TiMo3C2P2 in P3m1 / HSE / compression modulus 248 GPa
Li2GaO2F in P-3m1, no. 164 / PET-OMAD-S (machine-learned potential) / compression modulus 107 GPa
YNb2B6 in P6/mmm, no. 191 / MACE-MPA-0 (machine-learned potential) / compression modulus 260 GPa
ZnAlGaSe2STe in P1 / r²SCAN / compression modulus 43 GPa
Cr3MnGa2 in P4mm / vdW-DF2 / compression modulus 164 GPa
Zr2Zn2GaSn in P-6m2, no. 187 / PET-OMAD-S (machine-learned potential) / compression modulus 107 GPa
Nb6W in C2/m, no. 12 / GGA-PBEsol / compression modulus 197 GPa
Sc2HfCdC in P4/mmm, no. 123 / PET-OMAD-S (machine-learned potential) / compression modulus 109 GPa
AlAs in P4_2/mnm, no. 136 / GGA-PBEsol / compression modulus 66 GPa; vs experiment: AlAs (zincblende, F-43m): bulk modulus 77 GPa
Ba2InO4 in I4/mmm, no. 139 / GGA-PBEsol / compression modulus 94 GPa
SrCaAuAs in F-43m, no. 216 / PET-OMAD-S (machine-learned potential) / compression modulus 49 GPa
PbGe7 in P-4m2, no. 115 / DFT-LDA / compression modulus 64 GPa
TiNbN in P4/nmm, no. 129 / PET-OMat-S (machine-learned potential) / compression modulus 214 GPa
CsTlO2 in R3m, no. 160 / PET-OMAD-S (machine-learned potential) / compression modulus 75 GPa
CrFeCoSn in F-43m, no. 216 / GGA-PBEsol (remark: doubtful) / compression modulus 168 GPa
CdSnAsSb in I2_12_12_1, no. 24 / r²SCAN / compression modulus 48 GPa
Cu7Ag in Fm-3m / HSE12s / compression modulus 110 GPa
CoNi2Ga3 in P4/mmm, no. 123 / HSE / compression modulus 180 GPa
LiTiRhPb in F-43m, no. 216 / PET-OMAD-S (machine-learned potential) / compression modulus 126 GPa
Cu5Ge in C2/m, no. 12 / PET-OMat-S (machine-learned potential) / compression modulus 119 GPa
TaNb3W2Mo2 in I4mm, no. 107 / HSE / compression modulus 247 GPa
Zr2ZnGa3 in R-3m, no. 166 / GGA-PBEsol / compression modulus 125 GPa
Sn3Ge2CPb2 in R3m, no. 160 / GGA-PBEsol / compression modulus 45 GPa
Ga3PAsSb in P3m1, no. 156 / GGA-PBEsol / compression modulus 65 GPa
B4N2PAs in Pmm2 / GGA-PBEsol / compression modulus 218 GPa
Ag2InF5 in Immm, no. 71 / PET-MAD-S 1.6 (machine-learned potential) (remark: doubtful: the cell is unstable against strain in DFT) / compression modulus 60 GPa
Ba6SnGeO2 in Fm-3m, no. 225 / AM05 / compression modulus 39 GPa
Rb2NaLiSe2 in P-4m2, no. 115 / GGA-PBEsol / compression modulus 23 GPa
Zr3In in Pm-3n, no. 223 / GGA-PBEsol / compression modulus 106 GPa
MgPb3Sn2S6 in P3m1 / GGA-PBEsol / compression modulus 63 GPa
Cu2HgGeTeSSe2 in P1, no. 1 / r²SCAN / compression modulus 61 GPa
V3W2Al in P4/mmm / PET-OMat-S (machine-learned potential) / compression modulus 191 GPa